Simulation summary

At the r2SCAN + spin-orbit coupling level, C₁₆H₃₀Si₂ [P1̄, triclinic] shows a band gap E_g including spin-orbit coupling (r2SCAN) of 3.95 eV. According to r2SCAN + spin-orbit coupling, CaAsO₂Br [P2₁/m, monoclinic] has a band gap E_g including spin-orbit coupling (r2SCAN) of 3.75 eV. At the r2SCAN + spin-orbit coupling level, C2H2CaO4 [P43212] shows a band gap E_g including spin-orbit coupling (r2SCAN) of 5.15 eV. According to r2SCAN + spin-orbit coupling, Li(NH₃)₂NH₂ [C222₁, orthorhombic] has a band gap E_g including spin-orbit coupling (r2SCAN) of 3.23 eV. At the r2SCAN + spin-orbit coupling level, Rb4MgCl6 [R-3c] shows a band gap E_g including spin-orbit coupling (r2SCAN) of 5.56 eV. According to r2SCAN + spin-orbit coupling, La₃Bi₅O₁₂ [I4̄3m, cubic] has a band gap E_g including spin-orbit coupling (r2SCAN) of 3.18 eV. At the r2SCAN + spin-orbit coupling level, arsenic triselenide [P1̄, triclinic] shows a band gap E_g including spin-orbit coupling (r2SCAN) of 1.42 eV. When As2Se3 (amorphous) is measured, the optical gap is 1.76 eV (298 K, Tauc gap). At the r2SCAN + spin-orbit coupling level, Cs₂CdZnF₆ [Fm3̄m, cubic] shows a band gap E_g including spin-orbit coupling (r2SCAN) of 4.26 eV. At the r2SCAN + spin-orbit coupling level, LaBi₇Ti₆O₂₄ [P1, triclinic] shows a band gap E_g including spin-orbit coupling (r2SCAN) of 2.70 eV. At the r2SCAN + spin-orbit coupling level, prilocaine [P1̄, triclinic] shows a band gap E_g including spin-orbit coupling (r2SCAN) of 4.40 eV. According to r2SCAN + spin-orbit coupling, RbLi₂Cd₂F₇ [I4/mmm, tetragonal] has a band gap E_g including spin-orbit coupling (r2SCAN) of 4.14 eV. At the r2SCAN + spin-orbit coupling level, Cs2HgSb4S8 [P-1] shows a band gap E_g including spin-orbit coupling (r2SCAN) of 1.95 eV.